compound; case; functional; intrinsic atomic orbital (IAO) charge of the Pt atom [e]; mean intrinsic atomic orbital charge per malonate ligand [e]
[Pt(C3H2O4)2]2- (solvent: water); "square planar, singlet, ligand bound by 4 carboxyl O; ligand, in any protonation state: malonate"; ωB97M-V/SMD//B3LYP-D4 with no outer waters; 0.87; -1.44